* YRuCu [Imma]: PET-OMat-S (machine-learned potential) bulk modulus 123 GPa
* InAl5Sb6 [C222]: r²SCAN bulk modulus 54 GPa
* LaBr2Cl [Cmcm]: HISS bulk modulus 11 GPa
* MgCd2ZnSe4 [Pmm2]: PET-MAD-S 1.6+D3(BJ) (machine-learned potential) bulk modulus 53 GPa